Task: estimate the PBEsol result for HfV2CN2 (I4mm).
Answer: density of electronic states g(E) within roughly 0.2 eV on either side of the Fermi level 0.583 states/eV per atom, Voigt–Reuss–Hill shear modulus 169.3 GPa, Hill Young's modulus E_H 423.8 GPa, elastic stiffness constant C11 560.1 GPa, elastic stiffness constant C12 243.1 GPa and elastic stiffness constant C13 129.6 GPa

Q: What does r2SCAN give for Y₃InN (yttrium indium nitride) (Pm3̄m, No. 221) (biaxially strained by +1.5% in the (001) plane)?
A: The density of electronic states g(E) within roughly 0.2 eV on either side of the Fermi level is 0.411 states/eV per atom, the ħω_p (directional average) is 3.089 eV, the free-carrier plasma energy in the ab plane is 3.115 eV, the Drude plasma energy ħω_p along the c axis is 3.035 eV, the directionally averaged resistivity–mean free path product is 23.28 10⁻¹⁶ Ω m² and the basal-plane ρλ is 22.88 10⁻¹⁶ Ω m².

Q: What does r2SCAN give for intermetallic Mg₃RhCd₂ (P4/mmm, No. 123)?
A: The density of electronic states g(E) within roughly 0.2 eV on either side of the Fermi level is 0.298 states/eV per atom.

Q: What does revTPSS give for intermetallic PdNiAuSn (I4̄m2, No. 119)?
A: The density of electronic states g(E) within roughly 0.2 eV on either side of the Fermi level is 0.554 states/eV per atom and the ⟨v_F⟩ is 6.185 10⁵ m/s.